Computed values

Compound  Symmetry  Case  Theory  Remark  Result  measured
PrCsS$_2$  No. 166  -  r²SCAN+rVV10 and r²SCAN  -  effective LO phonon energy ħω_LO 33 meV  -
SrZnAs2O7  P21/c  -  r2SCAN  -  convex hull distance ΔE$_{hull}$ 0.0 meV/atom; cohesive energy per atom 4.53 eV per atom; mass per unit volume 4.55 g/cc  -
cubic spinel cadmium indium oxide  -  positive charge carriers (holes)  HSE06 with spin–orbit coupling  -  thermopower at 900 K for a doping level of 1e+18 cm⁻³ 934 μV K⁻¹; thermopower at 900 K for a doping level of 1e+19 cm⁻³ 736 μV K⁻¹; thermopower at 900 K for a doping level of 1e+20 cm⁻³ 537 μV K⁻¹; thermopower at 900 K for a doping level of 1e+21 cm⁻³ 339 μV K⁻¹  -
HfMn$_2$Ba$_3$O$_9$  No. 194  -  r²SCAN+U  -  highest lattice vibrational frequency 788 cm-1; average phonon frequency 324 cm-1; Debye temperature from the mean phonon frequency 622 K; width of the largest phonon bandgap 28 cm-1; zero-point energy (ZPE) 60.3 meV/atom; c$_v$ at 298 K 0.353 J/g·K  -
CuYCaTe$_2$Se  No. 63  -  HSE06 with spin–orbit coupling  -  a-axis Seebeck coefficient α$_a$ (undoped, T = 600 K) -190 μV K⁻¹; a-axis Seebeck coefficient α$_a$ (undoped, T = 900 K) -157 μV K⁻¹; thermoelectric power of the undoped crystal parallel to the b axis at 600 K 80 μV K⁻¹; thermoelectric power of the undoped crystal parallel to the b axis at 900 K 70 μV K⁻¹; Seebeck coefficient along c at zero doping and T = 600 K 332 μV K⁻¹; Seebeck coefficient along c at zero doping and T = 900 K 136 μV K⁻¹  -
SnPtS$_4$  No. 10  -  r²SCAN+rVV10 and r²SCAN  -  centre of the most intense infrared absorption band 262 cm-1; integrated intensity of the strongest infrared absorption band 373 km/mol; total integrated IR intensity 1354 km/mol; max. polar LO freq. 346 cm-1  -
PdSrO$_3$  No. 63  calculated at 600 K  r2SCAN  -  phonon thermal conductivity 12 W/(m·K); k$_L$ (no isotope scattering) 12 W/(m·K); lattice thermal conductivity at a crystallite size of 100 nm 8.7 W/(m·K); lattice thermal diffusivity 3.7 mm²/s; isochoric volumetric heat capacity 3.16 MJ/(m³ K); heat-capacity-weighted mean anharmonic linewidth relative to frequency (%) 1.5  -
zirconium monosulfide (ZrS)  No. 129  calculated at 600 K  r2SCAN  -  third- to second-order force ratio F$_3$/F$_2$ in percent at classical thermal displacements 27; four-phonon scattering as a percentage of all scattering of heat-carrying phonons 39; coherences' conductivity κ$_C$ as a percentage of total lattice thermal conductivity 7  -
Sb3SeS3  P-1  -  r²SCAN with spin–orbit coupling  The undoped crystal's own electrons and holes change the coefficient by 10 μV/K or more up to 10²¹ per cm³ at 300 K, up to 10²¹ at 600 K and up to 10²¹ at 900 K, and the second set's often at heavier doping and lower temperature too. Those values, of which some even have their sign reversed, hang on the overlap, and on giving electrons and holes the same relaxation time. r2SCAN can close a real gap. HSE06 gives these bands no gap  relaxation-time-normalized electrical conductivity of the undoped crystal at 300 K 130 ×10¹⁸ per Ω m s; relaxation-time-normalized electrical conductivity of the undoped crystal at 600 K 130 ×10¹⁸ per Ω m s; relaxation-time-normalized electrical conductivity of the undoped crystal at 900 K 120 ×10¹⁸ per Ω m s  -
Ca2ZnWN4  Pmn21  -  r2SCAN  has imaginary modes  wavenumber of the most imaginary phonon mode -18 cm-1; highest lattice vibrational frequency 926 cm-1; maximum longitudinal phonon frequency at the Gamma point 925 cm-1  -
manganese metatitanate (MnTiO$_3$)  No. 161  -  r²SCAN+U  -  E$_{form}$ -2.8 eV per atom  MnTiO3 (R-3): formation enthalpy -1358.5 kJ/mol (298 K)
Ba3SbBO3  P63/mmc  at 300 K  r²SCAN+rVV10  -  median phonon MFP for thermal transport 26 nm; median v$_g$ of heat-carrying phonons 2.0 km/s; median τ of heat-carrying phonons 11 ps  -